First-principles data

Compound  Symmetry  Method  Atomic volume [Å3/atom]
PbBiAuO2  Cmcm  r2SCAN+rVV10  19.1
orthorhombic BaCuGdTe<sub>3</sub>  Cmcm  DFT (PBE)  32.1